Q: What does r2SCAN+rVV10 give for AgGe2P3 in Cc?
A: The density ρ is 4.63 g/cm³, the energy above the convex hull of competing phases is 41 meV atom⁻¹ and the E_coh per atom is 3.66 eV per atom.

Task: estimate the DFT (PBEsol) result for CaNi2Si2 in I4/mmm.
Answer: density ρ 4.76 g/cm³ and electronic DOS g(EF) 0.56 per eV per atom